Calculated properties

formula  system  functional  remark  result
atomic H adsorbed on Si-terminated NbSi2(10-12) precovered with 3.9 Cl per nm²  1.53 nm² cell  rev-vdW-DF2  -  Bader charge on the adsorbate (net) -0.62 e; adsorption-induced work function change 0.06 eV; highest harmonic vibrational frequency of the adsorbate 1971 cm-1
hydroxylated monoclinic HfO2(001) (7.6 bridging OH per nm²) with adsorbed Si2H6  molecular adsorption, coverage 0.95 nm⁻²  r2SCAN+rVV10  some Bader basins are ill defined  Bader charge on the adsorbate (net, positive for electron loss) 0.02 e